Simulation summary

* gas-phase dissociation TaF4(SMe) → TaF4 + SMe: r2SCAN-D4//ωB97X-D3(BJ) (remark: not checked against measurements) bond dissociation energy at 0 K 3.30 eV
* gas-phase dissociation MoO2Cl(OMe) → MoO2(OMe) + Cl: ωB97M-V//ωB97X-D3(BJ) (remark: not checked against measurements) bond dissociation energy at 0 K 4.21 eV
* gas-phase dissociation Mo(CNMe) → Mo + CNMe, CNMe: methyl isocyanide: PBE0-D3(BJ)//ωB97X-D3(BJ) (remark: not checked against measurements; a ground state's spin is unsure) bond dissociation energy at 0 K 0.80 eV
* gas-phase dissociation BEtCl2 → BCl2 + C2H5: PBE0-D3(BJ)//ωB97X-D3(BJ) (remark: not checked against measurements) bond dissociation energy at 0 K 4.24 eV
* the gas-phase dissociation RuH2(PF3)4 → RuH(PF3)4 + H: B2GP-PLYP-D3(BJ)//ωB97X-D3(BJ) (remark: not checked against measurements) bond dissociation energy at 0 K 3.11 eV
* the gas-phase dissociation SiH3OO → O2 + SiH3, parent molecule: silylperoxyl radical: B2GP-PLYP-D3(BJ)//ωB97X-D3(BJ) (remark: not checked against measurements) bond dissociation energy at 0 K 1.97 eV
* bond scission in a free HOCH2CH2OH molecule to form CH2CH2OH and OH, parent molecule: ethylene glycol: PBE0-D3(BJ)//ωB97X-D3(BJ) (remark: not checked against measurements) bond dissociation energy at 0 K 3.92 eV
* Cl atom loss from gaseous TiCl(NH3) to form Ti(NH3): B2GP-PLYP-D3(BJ)//ωB97X-D3(BJ) (remark: not checked against measurements; a ground state's spin is unsure) bond dissociation energy at 0 K 4.76 eV
* H atom loss from gaseous CHF2OCH3 to form CH3OCF2, parent molecule: difluoromethyl methyl ether: CCSD(T)//ωB97X-D3(BJ) (remark: not checked against measurements) bond dissociation energy at 0 K 4.43 eV
* gas-phase dissociation SiMe3(NEt2) → SiMe2(NEt2) + CH3: B2GP-PLYP-D3(BJ)//ωB97X-D3(BJ) (remark: not checked against measurements) bond dissociation energy at 0 K 3.77 eV
* gas-phase dissociation IrCp(CO)(PF3) → Ir(CO)(PF3) + Cp: ωB97M-V//ωB97X-D3(BJ) (remark: not checked against measurements) bond dissociation energy at 0 K 4.25 eV
* gas-phase dissociation PhNO2 → C6H4NO2 (SMILES O=[N+]([O-])c1[c]cccc1) + H, parent molecule: nitrobenzene: PBE0-D3(BJ)//ωB97X-D3(BJ) (remark: not checked against measurements) bond dissociation energy at 0 K 4.78 eV
* gas-phase dissociation Sn(NEtMe)4 → Sn(NEtMe)3 + NEtMe: B2GP-PLYP-D3(BJ)//ωB97X-D3(BJ) (remark: not checked against measurements) bond dissociation energy at 0 K 2.43 eV
* the gas-phase dissociation HNEt2 → CH3CH2NHCH2CH2 + H, parent molecule: diethylamine: ωB97M-V//ωB97X-D3(BJ) (remark: not checked against measurements) bond dissociation energy at 0 K 4.30 eV
* bond scission in a free Ga(O2CH)2 molecule to form Ga(O2CH) and O2CH: ωB97M-V//ωB97X-D3(BJ) (remark: not checked against measurements) bond dissociation energy at 0 K 2.32 eV
* gas-phase dissociation IrMeCl2 → IrCl2 + CH3: PBE0-D3(BJ)//ωB97X-D3(BJ) (remark: not checked against measurements) bond dissociation energy at 0 K 2.38 eV
* the gas-phase dissociation SiMe2(NH2) → SiMe2 + NH2: CCSD(T)//ωB97X-D3(BJ) (remark: not checked against measurements) bond dissociation energy at 0 K 3.40 eV
* gas-phase dissociation SbEt2 → SbEt + C2H5: ωB97M-V//ωB97X-D3(BJ) (remark: not checked against measurements) bond dissociation energy at 0 K 2.13 eV
* the gas-phase dissociation CF3CH2CH3 → CF3CH2CH2 + H, parent molecule: 1,1,1-trifluoropropane: r2SCAN-D4//ωB97X-D3(BJ) (remark: not checked against measurements) bond dissociation energy at 0 K 4.13 eV
* I atom loss from gaseous SiClI to form SiCl: B2GP-PLYP-D3(BJ)//ωB97X-D3(BJ) (remark: not checked against measurements) bond dissociation energy at 0 K 2.93 eV
* bond scission in a free W(CO)2 molecule to form W(CO) and CO: B2GP-PLYP-D3(BJ)//ωB97X-D3(BJ) (remark: not checked against measurements; a ground state's spin is unsure) bond dissociation energy at 0 K 2.58 eV
* I atom loss from gaseous YI2 to form YI: PBE0-D3(BJ)//ωB97X-D3(BJ) (remark: not checked against measurements) bond dissociation energy at 0 K 3.79 eV
* gas-phase dissociation PMe2(OtBu) → PMe(OtBu) + CH3: ωB97M-V//ωB97X-D3(BJ) (remark: not checked against measurements) bond dissociation energy at 0 K 3.07 eV
* gas-phase dissociation SiH3(CH2tBu) → SiH2(CH2tBu) + H: B2GP-PLYP-D3(BJ)//ωB97X-D3(BJ) (remark: not checked against measurements) bond dissociation energy at 0 K 3.82 eV